[HSE] (11-20)-oriented trigonal Nb3CrAl2C2 surface (space group P3m1, No. 156), 4.6 Å film: electronic density of states near the Fermi level (within about 0.2 eV) = 0.310 states/eV per atom
[r²SCAN] cubic TiV2Ir (space group F-43m, No. 216): unit cell dimension a = 6.058 Å
[HSE] Ti5Ge3 (space group P63/mcm), La substituting for Ti (15-fold site), 1 in 20: electronic density of states near the Fermi level (within about 0.4 eV) = 0.470 states/eV per atom
[HSEsol] (110)-oriented beta-lead(IV) oxide surface, 3.5 Å film (remark: doubtful): electron work function = 6.80 eV
[GGA-PBEsol] (110)-oriented cubic IrGe2 surface (space group Fm-3m, No. 225), 4.2 Å film (remark: doubtful): electron work function = 4.70 eV
[r²SCAN] TaCo4Al3 (space group I4/mmm): electronic density of states near the Fermi level (within about 0.4 eV) = 0.339 states/eV per atom, spin polarisation in the vicinity of the Fermi level = 41.40 %, largest local spin magnetic moment μ_spin = 0.767 μ_B
[r²SCAN] tetragonal Sr2Au4CuSi3 (space group P-4m2, No. 115), nickel replacing gold (site 2 of 3), 1 in 12: unit cell dimension a = 4.405 Å, c lattice constant = 10.08 Å, mean dopant-site bond length (CN = 4) = 2.384 Å, volumetric strain based on volume per atom = -1.542 %
[r²SCAN+rVV10] cubic MgLa4Ru (space group F-43m, No. 216), iron replacing ruthenium, 1 in 4 (remark: doubtful: it includes the strain energy of another functional's geometry): ΔE_sub = 1.85 eV
[SevenNet-0 (machine-learned potential)] hexagonal Hf3PdCu2Zn3 (space group P-62m, No. 189): E_form = -0.31 eV/atom
[HSE] tetragonal ordered LaRh2Ge1.5Si0.5 (space group P-4m2, No. 115), neutral germanium monovacancy (4-fold site), 40-atom cell: electronic density of states near the Fermi level (within about 0.4 eV) = 0.424 states/eV per atom
[r²SCAN] michenerite (PdBiTe), (001) slab, 10.0 Å film: electronic density of states near the Fermi level (within about 0.2 eV) = 0.439 states/eV per atom
[r²SCAN+rVV10] (101)-oriented tetragonal Co4Cu surface (space group I4/m, No. 87), 8.9 Å film (remark: doubtful: it includes the strain energy of another functional's geometry): surface energy σ = 2.91 J/m^2
[HSE] monoclinic CsAsH2 (space group Cm, No. 8): electron effective mass m* = 0.46 m₀
[HSE] PtVMoSe6, neutral molybdenum on the selenium site (next to 2 Mo and 1 Pt) in a sheet, 27-atom cell (remark: doubtful): electron work function = 5.45 eV
[LDA] orthorhombic Zr2TiSnO8 (space group C222, No. 21) (remark: doubtful: it includes the strain energy of another functional's geometry): ZrTiO4–ZrSnO4 mixing energy (I-4m2 endmembers as reference) = 1.094 meV per atom
[r²SCAN+D3(BJ)] W2S3Se (space group Imm2), Cl substituting for S (site 3 of 3), 1 in 12: unit cell dimension a = 3.189 Å, length of lattice vector b = 25.36 Å, c lattice constant = 5.527 Å, mean dopant-site bond length (CN = 3) = 2.511 Å, volumetric strain based on volume per atom = 0.016 %